vacancy-ordered double perovskite K2PtBr6 in Fm-3m by PBEsol (remark: doubtful) => harmonic mean of the directional hole effective masses 0.982 m_0
Mg3Zn3W2N8 in Pm by PBEsol => harmonic mean of the directional hole effective masses 1.361 m_0, G<sub>VRH</sub> 58.27 GPa, Young's modulus (Voigt–Reuss–Hill average) 153.9 GPa, Poisson's ratio ν<sub>H</sub> in the Hill approximation 0.321, longitudinal sound velocity v<sub>l</sub> (polycrystalline) 5.955 km/s
BaAl<sub>2</sub>ZrO<sub>6</sub> in R32, No. 155, at 3 GPa by PBEsol => harmonic mean of the directional hole effective masses 1.030 m_0
M'-yttrium tantalate in P2/c, No. 13, +1% biaxial strain in the (100) plane, other dimensions held by PBEsol => harmonic mean of the directional hole effective masses 1.905 m_0, elastic strain energy 2.273 meV atom⁻¹, direction-averaged in-plane stress σ<sub>ip</sub> (positive for tension) 3.311 GPa
ordered Ga<sub>0.5</sub>Al<sub>0.5</sub>Sb<sub>0.25</sub>P<sub>0.25</sub>As<sub>0.5</sub> in Aem2, No. 39 by r²SCAN => harmonic mean of the directional hole effective masses 0.207 m_0, ΔE vs. Fmm2 order 9.679 meV atom⁻¹
AuCu<sub>3</sub>O<sub>2</sub> in R-3m, No. 166, at 2.5 GPa by PBE+D3(BJ) (remark: doubtful: it relaxed to a cell whose proportions differ from the given one's by over 8%) => harmonic mean of the directional hole effective masses 0.413 m_0
ZrNCl in R-3m, -4.5% biaxial strain in the (0001) plane by LDA => harmonic mean of the directional hole effective masses 0.703 m_0, elastic strain energy 61.45 meV atom⁻¹, direction-averaged in-plane stress σ<sub>ip</sub> (positive for tension) -14.08 GPa
Ge<sub>3</sub>HfTi<sub>2</sub>O<sub>9</sub> in P4mm, No. 99 by LDA => harmonic mean of the directional hole effective masses 0.714 m_0